Calculated properties

At the r2SCAN meta-GGA level, an O atom (bonded to 1 In and 2 Ga; 2.56 Å from the defect) at an O vacancy holding two H (charge 0; as two H on metals; the missing O was bonded to 1 In, 1 Ga and 2 Zn; nearest metals Ga at 1.8 Å, Zn at 2.0 Å, In at 2.2 Å, Zn at 2.3 Å and In at 3.6 Å) in a-InGaZnO4 cooled at a rate of 270 × 10¹² K/s (remark: not checked against measurements; a learned potential made the glass; with the core hole its sign may differ) shows an O 1s binding energy shift in the initial-state approximation, relative to the O mean in the pristine film of 0.53 eV and an O 1s binding energy shift in the initial-state approximation, relative to the same atom without the defect of -0.08 eV.